Computed values

optB88-vdW//r2SCAN+rVV10 gives the reaction [C6H6N]* + Hf(OiPr)4 → OiPr* + [C6H6N]Hf(OiPr)3 (Hf(OiPr)4 = tetraisopropoxohafnium) at a full inhibitor layer of aniline (bound by aniline + OH* → C6H6N* + H2O; 4.2 per nm²) on amorphous HfO2 surface bearing 6.7 OH groups per nm² (1.19 nm² supercell) (remark: not checked against measurements; one patch of a glass that a learned potential made; the separated products may be too high) a reaction energy to the fully separated products, referenced to the separated reactants of 0.67 eV.
rev-vdW-DF2//r2SCAN+rVV10 gives the reaction O-[C5H10F3Si]* + MoO2Cl2 → O-MoOCl2(O[C5H10F3Si])* at a full inhibitor layer of (dimethylamino)dimethyl(3,3,3-trifluoropropyl)silane (bound by SiMe2(C2H4CF3)(NMe2) + H* → SiC5H10F3* + C2H7N; 2.1 per nm²) on amorphous SiO2 surface bearing 4.1 OH groups per nm² (1.45 nm² supercell) (remark: not checked against measurements; one patch of a glass that a learned potential made; the slab has a lower form) a reaction energy with the products still adsorbed, referenced to the separated reactants of -0.12 eV.